crystal  space group  system  theory  remark  E_form [eV atom⁻¹]
SrPtSb  P-6m2  -  PET-MAD-S 1.6 (machine-learned potential)  -  -1.08
Rh4As4TeSe3  R3  -  DFT (r2SCAN)  -  -0.62
Ti4AgAl5  P4/mmm  -  DFT-PBEsol  -  -0.36
TiVO3  P21/m  -  DFT (LDA)  doubtful: it includes the strain energy of another functional's geometry  -2.90
MgTi2Pt2  P4/mbm  -  DFT-PBEsol  -  -0.77
Sc4TiAs5  I4/m  -  PET-OMat-S (machine-learned potential)  -  -1.25
Zr3TaS8  R-3m  two-dimensional crystal, 1-layer  rVV10  -  -1.45
NbFe2In  Fm-3m  -  MS-PBEl  doubtful: it includes the strain energy of another functional's geometry  -0.01
Sr2PbO4-type Cd2SnO4  -  -  DFT (LDA)  doubtful: it includes the strain energy of another functional's geometry  -1.61
TaMo3ReS10  Cm  -  vdW-DF-cx  doubtful: it includes the strain energy of another functional's geometry  -1.10
ordered Zr0.75Ti0.25O2  Cm  -  SevenNet-l3i5 (machine-learned potential)  -  -3.23
AgCu  R-3m  -  DFT-PBEsol  -  0.09
CaLa5Au6  Immm  -  DFT (r2SCAN)  -  -0.85
V7Si  I4/mmm  -  hybrid DFT (HSE06)  doubtful: it includes the strain energy of another functional's geometry  -0.25
BaCaCdSb2  Cmc21  -  WC  doubtful: it includes the strain energy of another functional's geometry  -0.95
Po4S5O3  P-43m  -  rSCAN  doubtful: it includes the strain energy of another functional's geometry  0.03
WSeS  Cm  -  rev-vdW-DF2  -  -0.76
ordered Sn0.5Ge0.5SSe  Cm  two-dimensional crystal, 1-layer  rev-vdW-DF2  -  -0.22
NbNiAs  Pnma  -  PET-OMat-S (machine-learned potential)  -  -0.52
ZrMoN2  Pnma  -  DFT (LDA)  doubtful: it includes the strain energy of another functional's geometry  -1.75
LaRu2B2  Fddd  -  DFT (r2SCAN)  -  -0.60
SrMgAg  Pnma  -  DFT (r2SCAN)  -  -0.24
Ti7NbMo2Ni2  I4mm  -  PET-OMat-S (machine-learned potential)  -  -0.13
FeOs3In12  Amm2  -  TM  doubtful: it includes the strain energy of another functional's geometry  0.04
TaIr  P4/mmm  -  DFT-PBEsol  -  -0.59
Mo2W2Cr9  R3m  -  r²SCAN-L  doubtful: it includes the strain energy of another functional's geometry  0.14
ordered Si2.5Ge1.5C  Cm  -  DFT (r2SCAN)  -  0.23
Ge2Si  C2  -  hybrid DFT (HSE06)  -  0.19
CoPd4Ni4  I4/mmm  -  PET-OMat-S (machine-learned potential)  -  0.04
ZrMoWO8  Cc  -  MS0  doubtful: it includes the strain energy of another functional's geometry  -2.51
ScHfCuGa  F-43m  -  MACE-MPA-0 (machine-learned potential)  -  -0.35
Pt3Cu  P4/mmm  -  hybrid DFT (HSE06)  doubtful: it includes the strain energy of another functional's geometry  -0.09